Computed values

Calculations on the (310) surface of RuRh3Al4 (space group Im-3m) with r2SCAN meta-GGA yield a surface energy per unit area of 2.79 J m-2.